Formula, Space group, System, Theory, Remark, Defect formation energy E^f for a mid-gap Fermi level [eV]
ordered Mg0.2Hg0.8Se, No. 119, "mercury vacancy, at (0, 0, 0.2), Wyckoff 4e, for the growth condition that minimizes the defect's E_f", r²SCAN+rVV10 with HSE06 band edges, further charges may be stable, 1.15
MgTiIrAl, No. 216, "titanium vacancy, at the defect's most favorable μ limit", r²SCAN with HSE06 band edges, further charges may be stable, -0.81
NaLi3SiO4, No. 88, "substitutional fluorine on the oxygen site, at (0.05, 0.42, 0.7), Wyckoff 16f, defect E_form minimized over allowed chemical potentials", r²SCAN with HSE06 band edges, -, 0.40
Y3Ga5O12, Ia-3d, "F on O's site, in the growth that favours it most", r²SCAN with HSE06 band edges, -, -0.17